Simulation summary

solution-phase (water) cleavage of Si-H in cluster SiH$_{2}$(CH$_{3}$)-H representing H-rich SiC or SiCO, by OH⁻, 3 additional explicit H₂O, etchant at 1 mol L⁻¹, alternative pathway (associative) rather than the lowest found / LC-ωPBE-D3(BJ)/SMD//B3LYP-D4 (remark: this method missed its lab check) / ΔG‡(25 °C, largest rise from reactants or any earlier minimum) 86.7 kJ mol⁻¹
Ga on Si's site near the interface of SiO2 on the polar faces of Al0.25Ga0.75N, 2.3 Å into the amorphous SiO2 from interface 1, the metal face, (0001), of Al0.25Ga0.75N against SiO2, at a site bonded to 4 O / DFT-HSE06 (remark: one site in one model) / total spin magnetic moment (q = +1) 0.00 μ_B / shortest bond distance from the Ga atom, to a neighbouring O, charge state +1 1.749 angstrom / intrinsic atomic orbital (IAO) partial charge of Ga in charge state +1 1.24 e
initially bare m-WO$_{3}$(001) after adsorption of 1.8 HBr/nm², reaction HBr(g) → HBr(surface, split or whole), in-plane supercell area: 1.08 nm2 / rev-vdW-DF2//r²SCAN+rVV10 (remark: not checked against measurements) / integral reaction energy at this coverage, averaged from zero coverage -0.80 eV / mean ΔE$_{rxn}$ from 0.9 nm⁻² up to this coverage -1.00 eV
hydroxylated (101) face of α-cristobalite SiO$_{2}$ with 4.9 OH nm⁻² present as single silanols, those unreacted O-H bonds that were held in place (3 per cell) around the step O-Ru(C5H5)(CO)2* + H2O → O-Ru(OH)(CO)2* + CpH (earlier: RuCpEt(CO)2 binds at O-H and loses Et as C2H6), slab model with a cell area of 1.6 nm² / finite-field PBEsol (remark: not checked against measurements; each bond is taken as a local mode) / summed IR stretch intensity (before the step, E ⊥ surface) 19 km/mol
ZrO$_{2}$ (polar orthorhombic, Pca2_1) with Mg on 3.12% of cation sites and O-site vacancies of which 1.56% of O sites are compensating and 3.12% uncompensated, 0 GPa, Zr$_{31}$MgO$_{61}$ quasirandom supercell, single configuration / DFT (LDA) (remark: not checked against measurements) / a-axis lattice constant 5.181 angstrom / lattice constant b 5.013 angstrom / c-axis lattice constant 5.032 angstrom
gaseous Y(NMe2)2, name: bis(dimethylamido)yttrium / ωB97M-V//ωB97X-D3(BJ) (remark: not checked against measurements) / AIE 5.11 eV
elementary step Si$_{3}$H$_{8}$* → SiH$_{3}$SiH$_{2}$SiH$_{2}$* + H* on the Ni/Si-terminated NiSi(111) surface precovered by 0.6 iPr-dad nm⁻², 1.54 nm² cell, iPr-dad: 1,4-diisopropyl-1,4-diazabutadiene / rev-vdW-DF2 (remark: this method missed its lab check on clean surfaces' barriers; getting through the layer probably has a higher barrier; no saddle, as the path falls straight to the products; the top lies below the separated reactants or products) / energy of the highest point on the proposed reaction path with respect to the isolated adsorbed products 1.22 eV / maximum energy along the proposed reaction path, relative to the gas-phase reactant -0.70 eV
ordered Ga$_{0.75}$Al$_{0.25}$P (P-43m, No. 215), Au$_\text{Ga}$ defect, chemically ordered alloy / DFT-HSE06 (remark: a charge may not be stable) / highest stable defect charge state 1 e
β-Si3N4 (P63/m), Hf on Si's site next to Mg on Si's site, in its lowest form at each charge / DFT-r2SCAN (remark: not checked against measurements) / (-/2-) charge transition level above the VBM 1.04 eV / pressure derivative of the (-1/-2) level position above the valence-band maximum 8 meV/GPa / pressure coefficient of the (-1/-2) transition level relative to the conduction band, as depth below the CBM 7 meV/GPa
c-Si, Te$_\text{Si}$-Pt$_\text{Si}$, total magnetic moment 0 μB for q = +2 and 1 μB for q = +1 / DFT-r2SCAN (remark: this method missed its lab check) / (2+/+) charge transition level above the VBM 0.09 eV / (2+/+) charge transition level below the CBM 0.69 eV
SiH3SiH2 adsorbed on Si-terminated tetragonal MoSi2(112) precovered with 1.8 C6H6 per nm², 1.65 nm² cell / RPBE//rev-vdW-DF2 (remark: the same calculation in rev-vdW-DF2 missed its lab check on clean surfaces) / formation energy relative to SiH$_{4}$(g) and H$_{2}$(g) 0.03 eV
rhombohedral LaAlO$_{3}$, Mo$_\text{Al}$ defect, chemical potentials referenced to the elemental phases / DFT-HSE06 (remark: a hybrid suits this metal reservoir poorly; not checked against measurements) / formation energy with the Fermi level at midgap 4.12 eV / most stable charge state with the Fermi level at midgap 1 e / defect formation energy ΔH$_{D}$,q (q = +3, E$_{F}$ = E$_{V}$) -3.32 eV / defect formation energy ΔH$_{D}$,q (q = +2, E$_{F}$ = E$_{V}$) -1.30 eV / defect formation energy ΔH$_{D}$,q (q = +1, E$_{F}$ = E$_{V}$) 1.38 eV / defect formation energy ΔH$_{D}$,q (q = 0, E$_{F}$ = E$_{V}$) 4.69 eV
water-induced splitting of the Si–N linkage of SiF$_{3}$-NHSiH$_{3}$ (a molecular model of silicon nitride) in aqueous media, pure water, 6 explicit water molecules added, via the associative pathway / LC-ωPBE-D3(BJ)/SMD//B3LYP-D4 (remark: this method missed its lab check; the change with temperature is unreliable; rough, as its top isn't a saddle; ωB97M-V's Si-N barriers are far below those from measured etch rates) / lg(k/s⁻¹) per bond from Eyring theory in pure H2O at 80 °C 7.6 / lg(k/s⁻¹) per bond from Eyring theory in pure H2O at 160 °C 7.2
MgO (Fm-3m), Li on Mg's site next to Na on Mg's site, charge 0, spin 1, about C2v symmetry, nucleus: O with 4 Mg at 2.03 to 2.15 Å and 1 Na at 2.27 Å, with the most spin, mean of 2 alike / r²SCAN on HSE06 geometries (remark: HSE06, which gave the structure, may spread the hole too far) / ¹⁷O C$_{Q}$ -10.7 MHz / ∫(ρ↑ − ρ↓) dV over the atom's Voronoi cell 0.552 electrons
Ti substituting for Sc at the coincidence interface of Al3Sc(111) with O-terminated α-quartz SiO2(0001), one solute atom per 0.87 nm², matched at 3:4 surface cells, rotated by 30°, SiO2 strained by 1.7% and 1.7% / DFT-r2SCAN (remark: not checked against measurements; an idealized interface, with no sites tried inside the SiO2; the partner has distorted; a lower structure may exist; the conductor would break within itself first; the fracture surfaces are metastable; the bare oxygen-rich face may have a lower form) / E$_{seg}$^FS, substitutional solute from bulk Al$_{3}$Sc to the Al$_{3}$Sc fracture surface (negative = bound) -0.03 eV
exchange reaction TiH$_{3}$I(g) + SiH$_{4}$(g) → TiH$_{4}$(g) + SiH$_{3}$I(g) / ωB97X-D3(BJ) / first reactant's reacting Ti–I bond length 2.51 angstrom / Mayer bond order of the reacting Ti-I bond in the first reactant 1.20 / q$_{Hirshfeld}$(Ti) in the first reactant 0.46 e / second reactant's reacting Si–H bond length 1.48 angstrom / Mayer bond order in reactant 2 of the Si–H bond involved in the reaction 0.96 / Hirshfeld (stockholder) charge of silicon in the second reactant 0.29 e
the gas-phase silylation MoHCp(CO)3 + SiH4 → MoH(SiH3)(CO)3 + CpH / r²SCAN-D4//ωB97X-D3(BJ) (remark: not checked against measurements; a species has a lower, rearranged form; an atom bridges the metal and another atom in the product) / ΔH$_{r}$(T = 298 K) 247.3 kJ mol⁻¹
clean (110) face of SnO$_{2}$ in the tetragonal rutile structure, etch step *Sn + *OH + HCl(g) → *Sn-Cl + H2O(g) (HCl turning OH into H2O; once the site has reacted with 1 HCl), lateral cell size: 1.29 nm² / HSE06-D3(BJ)//r²SCAN+rVV10 (remark: sensitive to the slab's thickness) / calculated electronic gap of the starting thin slab model, counting surface states 2.41 eV / E$_{HOMO}$ − E$_{vac}$ of the slab before reaction -8.64 eV / position of the slab's lowest empty level prior to reaction, with the vacuum level set to zero -6.23 eV / calculated E$_{g}$ (thin slab with surface states, after the step, any gaseous product desorbed) 2.32 eV / vacuum-referenced energy of the slab's highest occupied state after reaction and desorption of any volatile product -9.00 eV / lowest unoccupied eigenvalue of the reacted slab, referenced to the vacuum level, with no gas-phase products present -6.68 eV
Si$_{2}$N$_{2}$O (Cmc2$_{1}$, No. 36), O$_\text{N}$-B$_\text{Si}$, charge -1, spin 1/2, about C1 symmetry, nucleus: Si with 1 O at 1.64 Å, 3 N at 1.71 to 1.78 Å and 1 B at 2.27 Å, 2.27 Å from the atom with the most spin / r²SCAN on HSE06 geometries (remark: this charge is never the stable one) / ∫(ρ↑ − ρ↓) dV over the atom's Voronoi cell 0.110 electrons
ZnO in the P63mc structure containing 5.9×10²⁰ beryllium impurities per cubic centimeter on 1.39% of the zinc lattice positions, periodic charge-neutral doping, pristine r2SCAN lattice constants, SOC not included / DFT-r2SCAN (remark: not checked against measurements) / calculated bandgap of the undoped material 1.232 eV / calculated eigenvalue gap between occupied and empty bands of the doped system on the k-mesh used 1.258 eV
H-decorated V_O near the interface between the (100) face of orthorhombic HfO$_{2}$ and amorphous SiO$_{2}$, located 0.7 Å inside the orthorhombic HfO$_{2}$ layer from interface 1 / TASK (remark: one site in one model; the same calculation in HSE06 missed its lab check) / Fermi energy, from the orthorhombic HfO$_{2}$ VBM, at which charge states +1 and -1 are equally stable 5.25 eV
diamond-cubic Ge, F$_\text{i}$-Si$_\text{Ge}$, at the measured lattice, charge +1, C1 symmetry, local vibrational mode: the 3rd highest of 4, an asymmetric Ge-Si-Ge stretch / DFT-r2SCAN / Δω$_{harm}$ (²⁸Si→³⁰Si at defect Si) -11.0 cm⁻¹
Ni$_{3}$Si (Pm-3m, No. 221), Na$_\text{Ni}$ defect, Δμ$_{i}$ ≤ 0 and vacancy E$_{f}$ ≥ 0 as the only bounds on the rich limits, no limits from other compounds / PBEsol on r²SCAN geometries (remark: not checked against measurements) / Na impurity formation energy in the Ni-rich limit, referenced to bulk Na 3.20 eV / Na impurity formation energy in the Si-rich limit, referenced to bulk Na 2.50 eV
aqueous conversion of [Fe(C2H4NO2)(OH)(H2O)3] (octahedral, quintet, ligand bound by 1 amine N and 1 carboxyl O) to [Fe(C2H4NO2)(OH)(H2O)] (tetrahedral, quintet, ligand bound by 1 amine N and 1 carboxyl O), balanced by liquid water; ligand, in any protonation state: glycinate / LC-ωPBE-D3(BJ)/SMD//B3LYP-D4 with no outer waters (remark: not checked against measurements) / change in standard Gibbs free energy at 25 °C -5.7 kJ mol⁻¹